First-principles data

Compound  System  Method  Result
the transition state of the gas-phase reaction MoH2Cp2 + SiF(OH)(OSiH3)2 → MoH(OSiF(OSiH3)2)Cp2 + H2  singlet path; second reactant: a molecular model of a silanol beside a fluoride; surface modeled: silica  ωB97X-D3(BJ)  length of the forming H–H bond 0.79 angstrom; Mayer bond-order index for the developing H-H bond 0.77
the reactant complex of the gas-phase protolysis SiH2I2 + HN(CH3)2 → SiHI2N(CH3)2 + H2  singlet  ωB97X-D3(BJ)  hydrogen–hydrogen distance for the bond formed by the reaction 2.72 angstrom; Mayer bond index for the H-H bond formed by the reaction 0.00